Simulation summary

| crystal | symmetry | method | average atomic volume at the MLIP-relaxed geometry [A^3/atom] | energy of formation from structural optimisation using only a machine-learning force field [eV per atom] | distance to the convex hull for the structure optimised solely with a machine-learnt potential [meV per atom] |
|---|---|---|---|---|---|
| monoclinic LiCo$_4$Ge$_2$P$_{10}$ | C2/m, #12 | a learned potential, which relaxed it where DFT didn't | 13.98 | -0.424 | 81 |